formula  symmetry  system  functional  remark  result
Cu3 In4 Ni5  P3m1  -  LDA  -  density of states within about 0.4 eV of the Fermi level 0.571 states/eV per atom
C2 La1 Ru1  P41  -  optPBE-vdW  -  density of states within about 0.4 eV of the Fermi level 0.545 states/eV per atom
Cd2 S1 Sn4 Te5  P3m1  -  PBEsol  -  density of states within about 0.4 eV of the Fermi level 0.216 states/eV per atom
Ag2 Bi1 Sn1  P3m1  -  r2SCAN  -  density of states within about 0.4 eV of the Fermi level 0.396 states/eV per atom
Ba5 Cd5 Zn1  Amm2  -  PBEsol  -  density of states within about 0.4 eV of the Fermi level 0.875 states/eV per atom
AgNi8In3  R3m  +0.5% biaxial strain in the (10-10) plane  PBEsol  -  density of states within about 0.4 eV of the Fermi level 1.095 states/eV per atom; energy relative to the unstrained cell 0.376 meV/atom; mean in-plane stress, positive in tension 0.974 GPa
Ag2 F8 Rh1 Sr1  I-4m2  under 4 GPa  PBEsol  -  density of states within about 0.4 eV of the Fermi level 0.404 states/eV per atom; spin polarisation near the Fermi level 68.02 %; largest spin moment on one atom 0.770 μB
Pd1 Si1 Te1  Pca21  (100) biaxial strain, ε_∥ = +3%, ε_⊥ = 0  HSE06  doubtful: the average over energy may be far from the value at the Fermi level itself, and can even change the other way  density of states within about 0.4 eV of the Fermi level 0.157 states/eV per atom